| Crystal | Space group | System | Theory | Remark | Result |
|---|---|---|---|---|---|
| BiBa2KO5 | Immm | -1.5% (010) biaxial strain | LAK | - | electron effective mass 0.74 electron masses |
| C4H12F4O2Se2Sn2 | P-1 | pressurized to 8 GPa | HSE06+D3(BJ) | - | calculated smallest direct gap 4.589 eV |
| Ta4AuC2Sb | P-6m2 | on the lattice of Ta4AuC2As | optB88-vdW | - | density of states within about 0.2 eV of the Fermi level 0.265 states/eV per atom |
| TiCaGe2O7 | C2 | +1% (001) biaxial strain | HSE | - | longest distance from O to its first shell of neighbours 1.939 Å; strain normal to the (001) plane -0.986 % |
| NiRuNbHf | P4mm | - | TASK | doubtful | density of states within about 0.2 eV of the Fermi level 0.873 states/eV per atom |
| HfAc2N2Se2 | I4/mmm | - | SevenNet-0 (machine-learned potential) | - | volume 21 Å³ per atom |
| NiTaTi2 | Ama2 | - | SevenNet-0 (machine-learned potential) | - | lowest optical phonon at the zone centre (negative if imaginary) 78.16 cm⁻¹ |
| C6H3I3 | P2_12_12_1 | pressurized to 4.5 GPa | mTASK | - | electron effective mass 1.08 electron masses |